{"formula": "HfSeTe", "case": "atomically thin sheet, +3% equibiaxial in-plane strain", "xc": "PET-OMat-S (machine-learned potential)", "strain energy E_s [meV per atom]": 16.00, "mean in-plane 2D stress (positive = tensile) [N/m]": 1.899}
{"formula": "ordered Sc0.5In0.5N", "sg": "No. 166", "case": "under biaxial strain of +1% in the (10-10) plane", "xc": "DFT-PBEsol", "remark": "without LO-TO splitting", "top zone-centre optical mode [cm⁻¹]": 569}